Calculated properties

Formula & Space group & Method & Remark & net magnetization [μB per atom] \\
\hline
Ag$_{2}$CdSnSe$_{2}$S$_{2}$ & #5 & r2SCAN+rVV10 & - & 0.00 \\
La3Ni6Al2 & Im-3m & r²SCAN & - & 0.13 \\
CsGaS$_{3}$ & #14 & r²SCAN & - & 0.00 \\
RbSnTe$_{3}$ & #2 & r2SCAN+rVV10 & - & 0.00 \\
Ca3Pd3Al & Cmcm & r²SCAN & - & 0.00 \\
ordered Hf$_{2}$In$_{2.5}$Al$_{0.5}$ & #65 & r2SCAN+rVV10 & - & 0.00 \\
KTlO & #12 & optB86b-vdW & - & 0.00 \\
Ti$_{4}$InN & #63 & r²SCAN & - & 0.05 \\
RbBiO2 & C2/c & r2SCAN+rVV10 & - & 0.00 \\
Hf$_{2}$Zr$_{2}$N$_{3}$ & #166 & r²SCAN & - & 0.00 \\
Y$_{2}$I$_{3}$ & #12 & vdW-DF3-opt2 & - & 0.00 \\
ZnGaPbSb$_{3}$ & #44 & r2SCAN+rVV10 & - & 0.00 \\
Zn(C4H6N2)(HPO3) & P21/c & r2SCAN+rVV10 & - & 0.00 \\
CaZrV$_{2}$O$_{8}$ & #119 & r2SCAN+rVV10 & - & 0.00 \\
ZnTi5N6 & C2/m & r²SCAN & - & 0.00 \\
Ca$_{4}$DyO(BO$_{3}$)$_{3}$ & #8 & r2SCAN+rVV10 & 4f moments left out & 0.00 \\
MoRu$_{3}$P$_{2}$ & #26 & r²SCAN & - & 0.00 \\
SrYNi & #63 & r²SCAN & - & 0.00 \\
La$_{2}$MgMoO$_{6}$ & #2 & r2SCAN+U & - & 0.00 \\
Ru$_{2}$BeSi & #225 & r²SCAN & - & 0.00 \\
In7Ga8Al16CrO48 & C2 & r²SCAN & the magnetic order is undecided & 0.04 \\
Na2In2GeSe6 & Cc & r2SCAN+rVV10 & - & 0.00 \\
Nb$_{48}$Si$_{15}$P & #1 & r²SCAN & - & 0.00 \\
BiCdS$_{2}$Cl & #62 & r2SCAN+rVV10 & - & 0.00 \\